Simulation summary

formula & theory & remark & result \\
\hline
Al(100) [Fm-3m]/SrPd2(100) [Fd-3m] interface, fit 2 & r2SCAN+rVV10 & - & ideal work of separation (W_sep) 3.24 J m⁻²; shortest nearest-neighbour distance across the interface 2.52 Å; Φ(film) − Φ(substrate) 0.456 eV \\
Fm-3m Ag(110) on R-3m RbLuSe2(0001), fit 2 & r2SCAN+rVV10 & this method failed a lab check: work of separation & ideal work of separation (W_sep) 0.379 J m⁻² \\
Ca4Sb2O(001) [I4/mmm]/WSe2(0001) [P63/mmc] interface & r2SCAN+rVV10 & - & ideal work of separation (W_sep) 0.390 J m⁻²; shortest nearest-neighbour distance across the interface 3.26 Å; interfacial dipole -0.173 eV \\
Ni(100) [Fm-3m]/CaH2(100) [Pnma] interface & r2SCAN+rVV10 & this method failed a lab check: work of separation & ideal work of separation (W_sep) 2.24 J m⁻² \\
I4/mmm In(101) on I4/mcm W2B(101), fit 3 & r2SCAN+rVV10 & - & ideal work of separation (W_sep) 2.82 J m⁻²; shortest nearest-neighbour distance across the interface 2.42 Å; Φ(film) − Φ(substrate) -0.428 eV \\
Sr(0001) [P63/mmc]/K2SiF6(111) [Fm-3m] interface & r2SCAN+rVV10 & this method failed a lab check: work of separation & ideal work of separation (W_sep) 0.114 J m⁻² \\
TiGe2(111) [Fddd]/TiC(100) [Fm-3m] interface & r2SCAN+rVV10 & - & ideal work of separation (W_sep) 1.77 J m⁻²; shortest nearest-neighbour distance across the interface 1.94 Å; Φ(film) − Φ(substrate) -0.156 eV \\
NiSb2(101) [Pnnm]/CuAlO2(01-12) [R-3m] interface & r2SCAN+rVV10 & this method failed a lab check: work of separation & ideal work of separation (W_sep) 0.562 J m⁻² \\
InTe(111) [Fm-3m]/LaNi2(111) [Fd-3m] interface & r2SCAN+rVV10 & - & ideal work of separation (W_sep) 2.38 J m⁻²; shortest nearest-neighbour distance across the interface 2.52 Å; Φ(film) − Φ(substrate) 1.44 eV \\
Fm-3m Pt(100) on Pm-3m Fe4N(100), fit 2 & r2SCAN+rVV10 & - & ideal work of separation (W_sep) 6.39 J m⁻²; shortest nearest-neighbour distance across the interface 2.61 Å; Φ(film) − Φ(substrate) 1.70 eV \\
Ru(10-10) [P63/mmc]/Nb5Se4(110) [I4/m] interface & r2SCAN+rVV10 & - & ideal work of separation (W_sep) 2.76 J m⁻²; shortest nearest-neighbour distance across the interface 2.41 Å; Φ(film) − Φ(substrate) 1.06 eV \\
Sr2PdO3(101) [Immm]/Gd3BiO3(001) [C2/m] interface & r2SCAN+rVV10 & - & ideal work of separation (W_sep) 2.34 J m⁻²; shortest nearest-neighbour distance across the interface 2.24 Å; interfacial dipole -1.39 eV \\
Pnma Sb2Se3(101) on R-3m RbLuSe2(10-11) & r2SCAN+rVV10 & - & ideal work of separation (W_sep) 0.526 J m⁻²; shortest nearest-neighbour distance across the interface 2.71 Å; interfacial dipole 1.24 eV \\
Rh(110) [Fm-3m]/Ti5Te4(110) [I4/m] interface & r2SCAN+rVV10 & - & ideal work of separation (W_sep) 2.77 J m⁻²; shortest nearest-neighbour distance across the interface 2.39 Å; Φ(film) − Φ(substrate) 0.644 eV \\
I4/mmm In(001) on I4/mcm Zr2Si(001) & r2SCAN+rVV10 & - & ideal work of separation (W_sep) 2.55 J m⁻²; shortest nearest-neighbour distance across the interface 3.01 Å; Φ(film) − Φ(substrate) -0.0455 eV \\
Ta6S(001) [C2/c]/NiGe(001) [Pnma] interface & r2SCAN+rVV10 & - & ideal work of separation (W_sep) 4.64 J m⁻²; shortest nearest-neighbour distance across the interface 2.50 Å; Φ(film) − Φ(substrate) -0.842 eV \\
RuSe2(100) [Pa-3]/FeSe2(101) [Pnnm] interface & r2SCAN+rVV10 & - & ideal work of separation (W_sep) 1.58 J m⁻²; shortest nearest-neighbour distance across the interface 2.41 Å; interfacial dipole -0.0909 eV \\
TaN(10-10) [P-62m]/CuAl(11-2) [C2/m] interface & r2SCAN+rVV10 & - & ideal work of separation (W_sep) 3.37 J m⁻²; shortest nearest-neighbour distance across the interface 1.88 Å; Φ(film) − Φ(substrate) 0.160 eV \\
NbSe2(0001) [P63/mmc]/CoSi(111) [P213] interface & r2SCAN+rVV10 & - & ideal work of separation (W_sep) 2.16 J m⁻²; shortest nearest-neighbour distance across the interface 2.31 Å; Φ(film) − Φ(substrate) 0.938 eV \\
Cmcm Ca3VN3(001) on R-3m RbLuO2(10-11) & r2SCAN+rVV10 & - & ideal work of separation (W_sep) 0.807 J m⁻²; shortest nearest-neighbour distance across the interface 2.32 Å; interfacial dipole 3.70 eV \\
Pt(110) [Fm-3m]/SrTa2O6(100) [Pnma] interface & r2SCAN+rVV10 & this method failed a lab check: work of separation & ideal work of separation (W_sep) 1.53 J m⁻² \\
R-3m RbLaSe2(10-14) on P42/mnm TiO2(100) & r2SCAN+rVV10 & - & ideal work of separation (W_sep) 0.676 J m⁻²; shortest nearest-neighbour distance across the interface 2.44 Å; interfacial dipole -1.26 eV \\
Cu2CdSnTe4(001) [I-42m]/ZnTe(100) [F-43m] interface & r2SCAN+rVV10 & - & ideal work of separation (W_sep) 0.912 J m⁻²; shortest nearest-neighbour distance across the interface 2.54 Å; interfacial dipole -0.549 eV \\
F-43m GaP(111)A on P-6m2 GaSe(0001), fit 2 & r2SCAN+rVV10 & - & ideal work of separation (W_sep) 0.374 J m⁻²; shortest nearest-neighbour distance across the interface 3.01 Å; interfacial dipole 0.445 eV \\